Calculated properties

otherwise Cl-terminated Si(001)-(2×1), reaction SiH2Cl2(g) → SiHCl2* + H* (dissociative adsorption) at the two atoms of one dimer (bare Si and bare Si), 2.36 nm² cell | transition-state theory on HSE06-D3(BJ)//r2SCAN+rVV10 with a CCSD(T) cluster correction (remark: r2SCAN+rVV10 missed its lab check on barriers) | log10 of the rate of crossing the barrier in s⁻¹ (from the gas at 1 Torr, per free site, 400 °C) 1.7 | log10 of the rate of crossing the barrier in s⁻¹ (from the gas at 1 Torr, per free site, 600 °C) 1.6 | log10 of the rate of crossing the barrier in s⁻¹ (from the gas at 1 Torr, per free site, 800 °C) 1.6 | log10 of the rate of crossing the barrier in s⁻¹ (from the gas at 1 Torr, per free site, 1000 °C) 1.6 | log10 of the rate constant of crossing the barrier in s⁻¹ (from the adsorbed state, 400 °C) 8.5 | log10 of the rate constant of crossing the barrier in s⁻¹ (from the adsorbed state, 600 °C) 9.4